Computed values

Compound; Symmetry; System; Theory; Remark; Result
Li₂VSe₂; P4̄m2, tetragonal; no spin; DFT (LDA); -; "electronic DOS in a window of about ±0.4 eV centered on the Fermi energy 1.077 states/eV per atom; total energy referenced to the ferromagnetically initialised calculation 386.2 meV per V atom"
FePO₄-II; -; -2% biaxial strain in the (001) plane; DFT-PBEsol; doubtful: the average over energy may be far from the value at the Fermi level itself, and can even change the other way; "electronic DOS in a window of about ±0.4 eV centered on the Fermi energy 0.271 states/eV per atom; spin polarisation of the electronic states near the Fermi level -20.31 %"
TaNb₃O₈; C2/m, monoclinic; at 5 GPa; BLYP; -; electronic DOS in a window of about ±0.4 eV centered on the Fermi energy 0.512 states/eV per atom
Hf3V2S2Se8; P3m1; +2.4% uniaxial strain along [1-100], other dimensions held; PBE+D3(BJ); -; "electronic DOS in a window of about ±0.4 eV centered on the Fermi energy 0.404 states/eV per atom; spin polarisation of the electronic states near the Fermi level 65.92 %; maximum spin magnetic moment on a single atom 1.286 μB; total energy per atom referenced to zero strain 4.004 meV/atom; σ_uniaxial (tensile > 0) 2.479 GPa"
Sc₃B₅As₈; Pm, monoclinic; -; DFT-PBE; -; electronic DOS in a window of about ±0.4 eV centered on the Fermi energy 0.276 states/eV per atom
In₃Al₃N₄Sb₂; P3m1, trigonal; -; DFT-r2SCAN; -; electronic DOS in a window of about ±0.4 eV centered on the Fermi energy 0.178 states/eV per atom
W₁₀GeSi₅; Fmm2, orthorhombic; +2.4% uniaxial strain along [010]; r2SCAN+rVV10; -; electronic DOS in a window of about ±0.4 eV centered on the Fermi energy 0.522 states/eV per atom
Ge₂C; P3m1, trigonal; on the lattice of Si2C; DFT-PBEsol; -; electronic DOS in a window of about ±0.4 eV centered on the Fermi energy 0.128 states/eV per atom
CuGe₂Pb₃O₆; P4mm, tetragonal; -; DFT-PBE; doubtful; "electronic DOS in a window of about ±0.4 eV centered on the Fermi energy 0.126 states/eV per atom; spin polarisation of the electronic states near the Fermi level -3.22 %"
TiTaAl₂; C2/m, monoclinic; +0.75% uniaxial strain along [010]; DFT-r2SCAN; -; electronic DOS in a window of about ±0.4 eV centered on the Fermi energy 0.569 states/eV per atom
PdNiSi₂; P2₁/m, monoclinic; +1.5% biaxial strain in the (001) plane, other dimensions held; DFT-PBEsol; -; "electronic DOS in a window of about ±0.4 eV centered on the Fermi energy 0.293 states/eV per atom; total energy per atom referenced to zero strain 7.231 meV/atom; mean biaxial stress (tension positive) 5.698 GPa"
PtCrO₂; C2/m, monoclinic; +3.6% uniaxial strain along [001]; DFT-PBEsol; -; "electronic DOS in a window of about ±0.4 eV centered on the Fermi energy 0.244 states/eV per atom; maximum spin magnetic moment on a single atom 2.519 μB; total energy per atom referenced to zero strain 16.40 meV/atom; σ_uniaxial (tensile > 0) 14.23 GPa"